First-principles data

Q: What does SevenNet-l3i5 (machine-learned potential) give for Mn2Fe9Co (P-6m2) (remark: not the ground state)?
A: The elastic constant C44 is 117.3 GPa and the Poisson's ratio (Hill average) is 0.321.

Q: What does r2SCAN meta-GGA give for ordered Hg0.875Zn0.125Te (Amm2, No. 38)?
A: The lattice constant a is 4.602 Å, the lattice constant b is 18.41 Å and the lattice constant c is 13.05 Å.